DFT results

At the PBEsol (partly with r²SCAN force constants) + T-matrix and Boltzmann transport level, a W dopant on a C site in 4H-carborundum (4H polytype, hexagonal (h) C site, charge +3, 1 unpaired electron, W relaxed off the site, like an interstitial beside a vacancy, no free-carrier scattering, 1e20 defects/cm³) (remark: the same calculation in r2SCAN missed its lab check on dopants that give free carriers; the defect's scattering is probably a little low; leaves out scattering by the defect's spin or reorientation; from a small supercell, whose images affect the defect strongly) shows a mean phonon-defect scattering rate from the force-constant change alone (2 THz) of 1.0 ns⁻¹, a mean phonon-defect scattering rate from the force-constant change alone (3 THz) of 9.9 ns⁻¹, a mean phonon-defect scattering rate from the force-constant change alone (4 THz) of 180 ns⁻¹, a mean phonon-defect scattering rate from the force-constant change alone (6 THz) of 100 ns⁻¹, a mean phonon-defect scattering rate from the force-constant change alone (8 THz) of 200 ns⁻¹ and a mean phonon-defect scattering rate from the force-constant change alone (12 THz) of 220 ns⁻¹.